formula & space group & case & functional & remark & result \\
\hline
zincblende MgSe & - & - & PBEsol & - & shear modulus (Hill average) 15.04 GPa; Young's modulus (Hill average) 40.86 GPa; elastic constant C11 59.10 GPa; elastic constant C12 42.54 GPa; elastic constant C44 22.42 GPa; highest zone-centre vibration of the computed cell 314.9 cm⁻¹ \\
rhombohedral PdAg$_2$Sn$_4$ & No. 166 & on the lattice of PdCu2Sn4 & r2SCAN & - & density of states within about 0.2 eV of the Fermi level 0.349 states/eV per atom \\
TiPd5Sb & P4/mmm & - & LAK & - & density of states within about 0.2 eV of the Fermi level 0.435 states/eV per atom \\
HfZrTiTe5S & P1 & - & optB86b-vdW & doubtful: it includes the strain energy of another functional's geometry & energy of mixing from HfZrTiS6 and HfZrTiTe6 in the R3 structure 8.463 meV/atom \\
monoclinic CdAu$_2$Ag$_6$Zn$_3$ & No. 12 & - & LDA & - & energy of formation -0.09 eV/atom \\
SrZn4S5 & C2/m & - & r2SCAN & - & energy of formation -0.99 eV/atom \\
ScSeF & C2/m & +1.5% biaxial strain in the (001) plane & HSE06+D3 & - & theoretical band gap 2.77 eV \\
cubic Cs$_2$NaGaF$_6$ & No. 225 & - & GAM & without LO-TO splitting & top optical phonon 453 cm-1 \\